DFT results

C substituting for S in Zr2PS2 (space group R-3m) (1 in 14) was studied in SOGGA11 (remark: doubtful: it includes the strain energy of another functional's geometry), where its substitution energy equals 3.02 eV.
Within HSE06, the point defect Re_Pt in Pt3In2 (space group P6_3/mmc) (substitution level 1/24) is found to have a substitution energy of 3.27 eV.
Cd substituting for Al (site 3 of 3) in Ga2Al3BAs6 (space group Cm) (1 in 18) was studied in HSE06 (remark: doubtful: it includes the strain energy of another functional's geometry), where its substitution energy equals 1.72 eV.
The point defect Ga_Sc in rock-salt ScS (substitution level 1/16) was studied in r2SCAN+SOC (remark: doubtful: it includes the strain energy of another functional's geometry), where its substitution energy equals 3.22 eV.
Within r2SCAN, Sc substituting for Ti in TiWCo4 (space group P-6m2) (1 in 6) is found to have a substitution energy of 0.25 eV.
Within rev-vdW-DF2, the point defect Nb_Ta in HfZrTaSe6 (space group P3m1) (substitution level 1/4) (remark: doubtful: it includes the strain energy of another functional's geometry) is found to have a substitution energy of -0.09 eV.
Within vdW-DF2, the point defect Pt_Pd (site 1 of 2) in RhPd3 (space group I4/mmm) (substitution level 1/24) (remark: doubtful: it includes the strain energy of another functional's geometry) is found to have a substitution energy of 0.01 eV.
The point defect Te_Mg in wurtzite-stannite MgCu2SiS4 (substitution level 1/4) was studied in PBEsol, where its substitution energy equals 4.38 eV.
Pt substituting for Si in Ta2Si (space group I4/mcm) (1 in 8) was studied in HSE06, where its substitution energy equals 0.28 eV.
Within WC, the point defect K_Ba (site 2 of 2) in Ba3ZrFe2O9 (space group P-3m1) (substitution level 1/9) (remark: doubtful: it includes the strain energy of another functional's geometry) is found to have a substitution energy of 3.97 eV.
Within MACE-MPA-0 (machine-learned potential), the point defect S_O in ScOF (space group P4_12_12) (substitution level 1/16) is found to have a substitution energy of 3.99 eV.
The point defect Ru_Fe in Y2NbFeSi2 (space group P-4m2) (substitution level 1/4) was studied in r2SCAN (remark: doubtful), where its substitution energy equals -0.62 eV.
The point defect S_Se (6-fold site) in rhombohedral Bi2Se3 (space group R-3m) (substitution level 1/21) was studied in r2SCAN+D3(BJ), where its substitution energy equals -0.11 eV.
Within HSE06, Ca substituting for Sc in Sc2CrSbO8 (space group Cmmm) (1 in 8) (remark: doubtful: it includes the strain energy of another functional's geometry) is found to have a substitution energy of 4.90 eV.
Ga substituting for Ag in chalcopyrite AgAlSe2 (space group I-42d) (1 in 8) was studied in PBEsol, where its substitution energy equals 0.87 eV.
Within SevenNet-l3i5 (machine-learned potential), the point defect Cd_Ga (next to 3 As and 1 P) in Ga3Al2P2As3 (space group C2) (substitution level 1/9) is found to have a substitution energy of 0.76 eV.